Computed values

## Au2RhTa (space group P4/mmm, No. 123)
DFT (LDA) results
lowest optical phonon frequency at Γ (imaginary shown as negative): 43.39 cm⁻¹

## H4SeY2 (space group R-3m, No. 166), lattice parameters set to Y2SH4 values
DFT-r2SCAN results
calculated band gap Eg: 1.6 eV

## MnO (space group Cmc21), -2% biaxial strain in the (001) plane
DFT-HSE06 results
calculated band gap Eg: 1.9 eV
experimental value: unstrained MnO (manganosite, Fm-3m): band gap = 3.6 eV

## C2SSeZr4 (space group P-6m2, No. 187)
DFT-PBEsol results
lowest optical phonon frequency at Γ (imaginary shown as negative): 105.2 cm⁻¹
phonon resistivity ρph perpendicular to c at T = 300 K: 11.85 μΩ-cm
ρc (phonon-limited, 300 K): 22.89 μΩ-cm
λ: 0.131
electronic mean free path at T = 300 K: 23.36 nm

## FeMn2Pb (space group F-43m, No. 216)
DFT-r2SCAN results
remark: not the ground state; doubtful
lowest optical phonon frequency at Γ (imaginary shown as negative): -209.8 cm⁻¹

## Ba2LaSbO6 (space group Fm-3m)
optB88-vdW results
V/N: 16 A^3/atom

## SrAg2Ga (space group R-3m)
DFT-PBEsol results
V/N: 24 A^3/atom

## CuAgSn (space group R-3m)
DFT-PBEsol results
calculated band gap Eg: 0.0 eV